Simulation summary

optB88-vdW gives monoclinic Sc4SbTeSeS (P2/m) a theoretical energy gap of 0.0 eV.

HSE06 gives TiSnPtS6 (P3m1) a theoretical energy gap of 1.0 eV.

HSE06 gives tetragonal Co3Pd5 (P4/mmm) (+3% biaxial strain in the (001) plane) a theoretical energy gap of 0.0 eV.

revPBE0 gives AgH4C2N3S2 (P21/c) a theoretical energy gap of 4.5 eV.

r2SCANh predicts that BaCaMnO4 (I4mm) (+1.5% uniaxial strain along [001], other dimensions held) has a theoretical energy gap of 1.8 eV.

PBE0 predicts that tetragonal SnPb4S3Se2 (I4/mmm) has a theoretical energy gap of 0.8 eV.

LDA predicts that cubic Ba2SnTiO6 (Fm-3m) (-4.5% uniaxial strain along [110]) has a theoretical energy gap of 3.0 eV.

PBEsol predicts that cubic LuCo (Pm-3m) has a theoretical energy gap of 0.0 eV.

PBEsol gives trigonal Sr3Mg2Ag2Bi4 (P-3m1) (+2.4% biaxial strain in the (0001) plane, other dimensions held) a theoretical energy gap of 0.0 eV.

GW (G0W0@HSE06) predicts that rhombohedral NaScS2 (R-3m) (-3% uniaxial strain along [11-20]) has a theoretical energy gap of 3.3 eV.

HSE06 gives TaRhNi2 (P4/mmm) a theoretical energy gap of 0.0 eV.

As measured, CsH (Fm-3m) has a band gap of 4.4 eV (at zero pressure). HSE06@PBE predicts that rocksalt caesium hydride has a theoretical energy gap of 3.2 eV.